N adatom on Ru(0001) precovered with 1.3 hexafluoroacetylacetonate per nm², 1.59 nm² cell, hfac: hexafluoroacetylacetonate / r²SCAN+rVV10//rev-vdW-DF2 (remark: the same calculation in rev-vdW-DF2 missed its lab check on clean surfaces; the clean surface's cell may differ in width) / ΔE_ads relative to the clean surface (positive = weaker adsorption) -0.04 eV